| Crystal | Space group | Theory | Remark | Total magnetic moment per atom [Bohr magnetons per atom] |
|---|---|---|---|---|
| GdAlNb2O6 | C2 | DFT (r2SCAN) | the magnetic order is undecided | 0.70 |
| MgSn2F6 | Pmn21 | r2SCAN+rVV10 | - | 0.00 |
| gamma-Fe2SiO4 | Fd-3m | r2SCAN+U | - | 0.00 |
| InAl3Sb4 | P3m1 | r2SCAN+rVV10 | - | 0.00 |
| SiB4O8 | Pmn21 | DFT (r2SCAN) | - | 0.00 |
| BaMg2Te3 | Cmcm | DFT (r2SCAN) | - | 0.00 |
| ScMg3Pt4 | Pmma | DFT (r2SCAN) | - | 0.00 |
| ReB3 | P-3m1 | DFT (r2SCAN) | - | 0.00 |
| Li5Mn3As4 | P-43m | DFT (r2SCAN) | - | 0.00 |
| β-ReO2 | - | DFT (r2SCAN) | - | 0.00 |
| CaGa2AlON3 | P3m1 | DFT (r2SCAN) | - | 0.00 |
| RbPrSe4 | I4/mcm | r2SCAN+rVV10 | 4f moments left out | 0.00 |